Calculated properties

Formula, System, Functional, Remark, Oxygen-17 quadrupolar coupling C_Q [MHz]
amorphous InGaZnO₄ generated with a cooling rate of 3 K/ps, "O atom (bonded to 2 In, 1 Ga and 1 Zn; 3.22 Å from the defect) at interstitial H (charge -1; as a hydroxyl; nearest metals Ga at 2.4 Å, In at 2.5 Å, In at 2.8 Å, In at 3.2 Å and Zn at 3.3 Å)", LAK on r²SCAN geometries, "such values missed their lab check; a learned potential made the glass; it may ionize in a larger cell; metals trap two of the electrons, and in HSE06 such forms are almost never as stable as charge +1; includes a lasting rearrangement of the glass; the sign means little, as η is near 1", 1.84